Calculated properties

monoclinic Ga2O3, Tc substitutional on Ga, charge +2, spin 1, on the Ga site with 6 O at a mean 2.00 Å, about C1 symmetry, nucleus: Ga with 6 O at 1.91 to 2.16 Å, 3.14 Å from the atom with the most spin by DD-PBE0 on HSE06 geometries -> quadrupole coupling eQVzz/h of ⁶⁹Ga 14.1 MHz, net spin on the atom (in its Voronoi cell) 0.008 electrons
gallium nitride (GaN), Mg substitutional on Ga complexed with a F interstitial defect, charge -1, spin 1/2, about Cs symmetry, nucleus: Ga with 4 N at 1.94 to 1.95 Å, 4.15 Å from the atom with the most spin, mean of 2 alike by PBEsol on HSE06 geometries -> quadrupole coupling eQVzz/h of ⁶⁹Ga -1.43 MHz, net spin on the atom (in its Voronoi cell) 0.004 electrons